{"compound": "Ni2GaAs", "space_group": "Pmn21", "system": "(100) surface, 10.4 Å film", "method": "vdW-DF2", "density of states at the Fermi level [states/eV per atom]": 0.504}
{"compound": "(010) AlBP2 surface", "space_group": "Cm", "system": "8.3 Å thick", "method": "WC", "density of states at the Fermi level [states/eV per atom]": 0.352}
{"compound": "AuCuAl4", "space_group": "Cmme", "system": "(110) surface, 11.0 Å film", "method": "r²SCAN", "remark": "doubtful", "density of states at the Fermi level [states/eV per atom]": 0.264}
{"compound": "Mn3Pt", "space_group": "P6_3/mmc", "method": "r²SCAN", "density of states at the Fermi level [states/eV per atom]": 0.450}